With r²SCAN, we obtain for Ti on Hf's site next to interstitial H in monoclinic HfO2 [P21/c] (charge 0, C1 symmetry, atom: the defect's H, with 1 O and 1 Ti as neighbours) an angle at the hydrogen atom between its bonds to O and Ti of 73 °, a d(H···O) to the closest acceptor that O–H points towards of 1.8 angstrom, a D···A distance (O–H···O, nearest acceptor faced by the bond) of 2.58 angstrom and a donor–hydrogen–acceptor angle for O–H and the nearest acceptor it faces (O) of 134 °.